Simulation summary

When a surface Co atom (bonded to 9 Co, and to Cl and Mo of the adsorbate; 0.1 Å above the adsorbate-free surface's top heavy atom) beside reacted MoO2Cl2 (split into ClMoO2 (on Co) and Cl (on Co)) on Co(0001) (clean surface) (coverage = 1.19/nm2) is calculated with RPBE ΔSCF on r2SCAN+rVV10 geometries (remark: its lab check passed, but had no case like this; its calibration, in a metal, may not carry over; other products may be lower; about the mean of a spin-split line), the Co 2p3/2 BE (vs. EF, one-point calibration to experiment) is 778.11 eV.
When a surface Co atom (bonded to 7 Si, and to Si of the adsorbate; 0.5 Å below the adsorbate-free surface's top heavy atom) beside reacted SiH2(NHtBu)2 (split into C8H21N2Si (on Co and Si) and H (on Co and Si)) on bare CoSi2(111) slab whose topmost trilayer is Si–Co–Si (coverage = 0.91/nm2) is calculated with r2SCAN ΔSCF on r2SCAN+rVV10 geometries (remark: its lab check passed, but had no case like this; its calibration, in a metal, may not carry over; other products may be lower), the Co 2p3/2 BE (vs. EF, one-point calibration to experiment) is 778.73 eV.